Computed values

molybdenum (space group Im3̄m), (100) cleavage with Ca replacing Mo atoms at the fracture plane, calcium sheet concentration 2.52/nm², equivalent to 1 in every 4 primitive planar cells, neutral supercell, split at an interlayer distance of 1.58 Å by RPBE on rescaled r2SCAN geometries (remark: not checked against measurements; may be of another magnetic state) => change in the work of rigid separation from the pure host value, per calcium atom -3.15 eV, ideal cleavage strength (rigid separation, estimated at the opening where the r2SCAN stress peaks) 29.8 GPa, relative change in maximum cleavage stress with respect to the pristine crystal, estimated at the separation where the r²SCAN traction peaks -19.7 %